Simulation summary

At the r2SCAN+rVV10 level, the K2Mg4Bi2TeSe(12-1) surface [P2_1] shows a surface energy σ of 0.41 J/m².
According to r2SCAN, the (110) surface of Hg2GaSCl2 [C2/m] has a surface energy σ of 0.18 J/m².
According to r2SCAN, the (301) surface of Ca2BAsN4 [I-4] (remark: may be polar) has a surface energy σ of 0.84 J/m².
At the r2SCAN level, the ordered BaSn1.5Ge1.5(0001) surface [P-6m2] shows a surface energy σ of 0.38 J/m².
At the r2SCAN level, the Ba2HfTaO6(100) surface [Fm-3m] (different surface termination) shows a surface energy σ of 1.31 J/m².
At the r2SCAN level, the Ac2Ge2O7(001) surface [P2_1/c] shows a surface energy σ of 0.72 J/m².
At the r2SCAN level, the (111) surface of HgCdSbP3 [P41] (remark: may be polar) shows a surface energy σ of 0.44 J/m².
At the r2SCAN level, the ScZr3C4(100) surface [Pm-3m] shows a surface energy σ of 1.70 J/m².